Simulation summary

| Formula | Symmetry | System | Functional | Orientation-averaged phonon thermal conductivity at room temperature from r²SCAN+U Boltzmann transport calculations [W m-1 K-1] | Lattice thermal conductivity along the least conductive direction at room temperature (BTE, r2SCAN+U) [W m-1 K-1] | κ_lat anisotropy ratio (max/min) at room temperature from BTE calculations using r2SCAN with a Hubbard U correction |
|---|---|---|---|---|---|---|
| Sr2CoTaO6 | Fm-3m | - | Boltzmann equation in r2SCAN+U | 7.47 | 7.47 | 1.00 |
| Ca₂CoNbO₆ | R3̄ | temperature: 300 | Boltzmann equation in r2SCAN+U | 2.93 | 2.76 | 1.09 |